First-principles data

At the DFT (PBEsol) level, B4P3N (P-43m) shows a hole eff. mass (directional harmonic avg.) of 0.268 mₑ, a polycrystalline shear modulus in the Voigt-Reuss-Hill approximation of 184.4 GPa, a Young's modulus E in the Hill approximation of 421.0 GPa, an ω_max(Γ) of the simulation cell of 869.4 cm^-1, a mixing energy relative to BP and BN in the F-43m structure of 341.3 meV per atom and a Poisson's ratio ν_H in the Hill approximation of 0.142.
At the r2SCAN meta-GGA level, ordered In0.5Al0.5Sb (P-4m2) (at the lattice parameters of GaAlSb2) shows a hole eff. mass (directional harmonic avg.) of 0.166 mₑ.
According to rSCAN, 3C-SiC (F-43m) has a hole eff. mass (directional harmonic avg.) of 0.480 mₑ. When it is measured, the hole mass is 0.45 m_e (3C).
According to SCAN, K4BeSb2 (R-3m) (remark: doubtful) has a hole eff. mass (directional harmonic avg.) of 1.803 mₑ.
At the DFT-LDA level, BeCdSSe (P3m1) (-1.5% biaxial strain in the (0001) plane) shows a hole eff. mass (directional harmonic avg.) of 0.295 mₑ.
At the PBE+D3(BJ) level, MgCd2Se3 (I-4m2) shows a hole eff. mass (directional harmonic avg.) of 0.287 mₑ.
At the AM05 level, TiSnS4 (I-4) shows a hole eff. mass (directional harmonic avg.) of 0.884 mₑ.
According to mBJ, rutile tin dioxide (P42/mnm) ((001) in-plane biaxial strain of +3%, no out-of-plane cell relaxation) has a hole eff. mass (directional harmonic avg.) of 1.909 mₑ.
At the DFT (PBEsol) level, sodium telluride (Na2Te) (Fm-3m) ((001) in-plane biaxial strain of -2.4%, no out-of-plane cell relaxation) shows a hole eff. mass (directional harmonic avg.) of 0.608 mₑ, a strain energy E_s of 7.349 meV per atom and an average in-plane stress (tensile positive) of -1.272 GPa.
At the r2SCAN meta-GGA level, α-germanium telluride (under biaxial strain of +1% in the (0001) plane) shows a hole eff. mass (directional harmonic avg.) of 0.199 mₑ, a strain energy E_s of 1.527 meV per atom and an average in-plane stress (tensile positive) of 0.928 GPa. Experimentally, GeTe (R3m) has a hole mass of 0.3 m_e (2e+20 carriers per cm³, density-of-states).
At the WC level, Sn3SiC4 (P-43m) shows a hole eff. mass (directional harmonic avg.) of 0.504 mₑ.
At the optB88-vdW level, HfSiC2 (P3m1) (-1.6% biaxial strain in the (0001) plane) shows a hole eff. mass (directional harmonic avg.) of 0.511 mₑ, a strain energy E_s of 5.783 meV per atom and an average in-plane stress (tensile positive) of -4.476 GPa.